Simulation summary

MoS₅SeW₂ (Cm, no. 8), isolated sheet, thickness 1 layer by r2SCAN+D3(BJ) (remark: doubtful) -> electron affinity 3.89 eV